Computed values

compound	symmetry	case	functional	remark	result	experiment
famatinite Cu3SbS4	I-42m	W substituting for Sb, 1 in 4	PBEsol	-	lattice constant a 5.327 Å; lattice constant c 10.55 Å; mean distance from the doped site to its 4 nearest neighbours 2.247 Å; change in volume per atom -1.539 %	-
Pt2CdGa3	Pn-3m	-	PBEsol	-	formation energy -0.43 eV per atom	-
Ti5NbRu6	I4/mmm	neutral vacancy on the Ti sublattice (site 2 of 3), 24-atom cell, from the pure elements	r2SCAN	-	formation energy 3.53 eV	-
WN	P6_3/mmc	-	PET-MAD-S 1.6 (machine-learned potential)	-	formation energy -0.28 eV per atom	WN (phase not stated): formation enthalpy -24 kJ/mol
strontiofluorite (SrF2)	-	(111) slab, 16.6 Å film	HSEsol	-	electron affinity 1.07 eV	-
B2 CoAl	-	neutral vacancy on the Al sublattice, 32-atom cell	PBEsol	-	mean outward shift of the defect site's first shell of neighbours -0.011 Å; largest shift of a host atom 0.040 Å	-
Mn3Fe4	R-3m	(0001) surface, 11.2 Å film	PBEsol	doubtful	surface energy 3.17 J/m²	-
SnGe5Se6	Pm	neutral Se self-interstitial, 24-atom cell, from the pure elements	PET-MAD-S 1.6 (machine-learned potential)	-	formation energy 1.73 eV	-